Simulation summary

trigonal In3Ga5Te3Se5 (#156), +1.6% biaxial strain in (11-20), no Poisson relaxation
functional: PBE+D3(BJ)
ΔE vs. the undeformed cell: 2.398 meV atom⁻¹
average in-plane normal stress (+ tensile, − compressive): 0.910 GPa